At the HSE06 level, the (11-20) surface of SrAgCu (P-6m2) (13.4 Å film) shows a vacuum work function of 3.07 eV.